Calculated properties

At the rev-vdW-DF2 level, C2(ads) on O-precovered Rh(111) with an O areal density of 7.9 × 10^14 cm⁻² (1.01 nm² cell) (remark: the layer rearranges into a higher form than its reference, and a lower one may exist; the search may have missed a lower arrangement of the layer) shows a d_min(C–Rh), adsorbate C to surface Rh of 1.99 Å and an intramolecular C–C bond length of the adsorbed species of 1.36 Å.